Formula & Functional & Remark & Segregation energy from the Mo lattice interior, most stable bulk site as reference (negative = stable segregation) [eV] \\
\hline
Al GB diffusion in bcc Mo (along the Σ3(112)[1-10] STGB) & RPBE & the same calculation in r2SCAN missed its lab check & -0.02 \\